Computed values

According to DFT (r2SCAN), Ti2ZnN MAX phase has a phonon-limited basal-plane resistivity at room temperature of 28.79 μΩ·cm, a phonon resistivity ρph parallel to c at room temperature of 63.85 μΩ·cm, an e-ph coupling constant of 0.466 and a 300 K electron mean free path of 5.249 nm.
At the AM05 level, ZrTi2TaGe2 (P4mm) shows a heat of formation of -0.65 eV/atom.
According to HISS+SOC, TiNiSi (P4/nmm) has a density of electronic states g(E) within roughly 0.2 eV on either side of the Fermi level of 0.283 states/eV per atom.
At the PET-OMat-S (machine-learned potential) level, Mg3Cu3S4Te2 (P3m1) (at 2 GPa) shows a cell volume per atom of 22.1 Å³ per atom.
According to PET-OMat-S+D3(BJ) (machine-learned potential), AgZn2GaSe4 (I-42m, #121) (+1.2% axial strain in the [110] direction) (remark: without LO-TO splitting) has a highest phonon wavenumber at q = 0 (without LO–TO splitting) of 247 cm^-1.
At the DFT-PBEsol level, MgIr2 (Fd-3m) shows a density of electronic states g(E) within roughly 0.2 eV on either side of the Fermi level of 0.917 states/eV per atom, a polycrystalline shear modulus in the Voigt-Reuss-Hill approximation of 68.12 GPa, an aggregate Young's modulus Y (VRH) of 184.6 GPa, a c11 of 265.7 GPa, a c12 of 184.5 GPa and a c44 of 96.38 GPa.
According to DFT (LDA), Mn3Co4Si (I4/mmm, #139) (remark: doubtful: it includes the strain energy of another functional's geometry) has a heat of formation of -0.11 eV/atom.
At the DFT-PBEsol level, Fr2RhF5 (P4/mmm, #123) ((001)-plane biaxial strain: -1%) shows a density of electronic states g(E) within roughly 0.2 eV on either side of the Fermi level of 0.820 states/eV per atom, a degree of spin polarisation around EF of -20.67 %, a largest atomic spin magnetic moment of 0.130 Bohr magnetons, an energy relative to the unstrained structure of 0.536 meV/atom and a direction-averaged in-plane stress σip (positive for tension) of -0.387 GPa.
At the HSE12 level, CsCl-type IrAl shows a density of electronic states g(E) within roughly 0.2 eV on either side of the Fermi level of 0.126 states/eV per atom.
According to DFT-PBEsol, CsBiSTe (R3m, #160) has an effective mass of electrons of 0.16 m_0.
According to hybrid DFT (HSE06), In4PBiSb2 (R3m, #160) has a cell volume per atom of 33.4 Å³ per atom.
At the r2SCAN+SOC level, TaNb2 (Cmcm) shows a cell volume per atom of 18.0 Å³ per atom.
At the hybrid DFT (HSE06) level, Rb2PdF2IBr (Pm) shows a calculated energy gap of 1.90 eV.
According to DFT-PBEsol, BaScHg2Al2 (P-3m1, #164) has a lowest optical-branch frequency at the BZ center (negative for an imaginary mode) of 59.47 cm^-1.
According to hybrid DFT (HSE06), MgAlB4 (P6/mmm, #191) has a calculated energy gap of 0.00 eV. As measured, MgAlB4 (phase not stated) has a band gap of 0 eV (a metal, no gap).
At the DFT-PBEsol level, ordered Ta0.5Nb0.5Co3 (P4/mmm, #123) (remark: doubtful: the average over energy may be far from the value at the Fermi level itself, and can even change the other way) shows a density of electronic states g(E) within roughly 0.2 eV on either side of the Fermi level of 0.976 states/eV per atom.
According to hybrid DFT (HSE06), YCu4Si2 (I4/mmm) (remark: doubtful: it includes the strain energy of another functional's geometry) has a heat of formation of -0.17 eV/atom.
According to MACE-MPA-0 (machine-learned potential), Pb2NbO4 (I4/mmm, #139) has a lowest optical-branch frequency at the BZ center (negative for an imaginary mode) of -111.0 cm^-1.
At the hybrid DFT (HSE06) level, CdY2ScC (P4/mmm) shows a c33 of 186.8 GPa, a c44 of 67.01 GPa, a Poisson's ratio (Voigt–Reuss–Hill average) of 0.191, a longitudinal wave velocity of the polycrystalline aggregate of 5.724 km/s, a polycrystalline transverse sound velocity of 3.539 km/s and a Debye temperature from elastic constants of 413.0 K.
According to DFT (r2SCAN), KNaOsO4 (I-4, #82) has a heat of formation of -1.45 eV/atom.
According to DFT (r2SCAN), FeB-type TiSi (Pnma) (remark: without LO-TO splitting) has a highest phonon wavenumber at q = 0 (without LO–TO splitting) of 464 cm^-1.
According to DFT (r2SCAN), AlZn3 (R-3m, #166) ((0001)-plane biaxial strain: -3%) has a calculated energy gap of 0.00 eV.
According to DFT-PBEsol, ZnMoS4 (P2/c, #13) has a heat of formation of -0.39 eV/atom.
According to OFR2, Mg2TiPb (C2/m, #12) has a cell volume per atom of 20.1 Å³ per atom.
According to rSCAN, ZrNi2Si2 (I4/mmm, #139) (at 7.5 GPa) has a density of electronic states g(E) within roughly 0.2 eV on either side of the Fermi level of 0.540 states/eV per atom.
According to hybrid DFT (HSE06), CaLaNi2As2 (P-3m1, #164) has a lowest optical-branch frequency at the BZ center (negative for an imaginary mode) of 88.37 cm^-1.
At the DFT (LDA) level, Hf2MoAg (P4/mmm) shows a cell volume per atom of 17.9 Å³ per atom.
At the BEEF-vdW level, LiCdPS4 (I-4, #82) (at the lattice parameters of LiCdPSe4) shows a calculated minimum direct band gap of 2.752 eV.
At the hybrid DFT (HSE06) level, KTlS (P3m1, #156) (remark: without LO-TO splitting) shows a highest phonon wavenumber at q = 0 (without LO–TO splitting) of 212 cm^-1.
At the MACE-MPA-0 (machine-learned potential) level, NaMg4Sb3 (P4/mmm, #123) (at 2 GPa) shows a lowest optical-branch frequency at the BZ center (negative for an imaginary mode) of -42.88 cm^-1.
According to AM05, TaNb2Cr2Mo (Cmmm, #65) ((010)-plane biaxial strain: +2.4%) has a density of electronic states g(E) within roughly 0.2 eV on either side of the Fermi level of 0.833 states/eV per atom.
According to MN12-SX, ordered Hf0.5Zr0.5S2 (P-3m1, #164) has a calculated minimum direct band gap of 2.530 eV.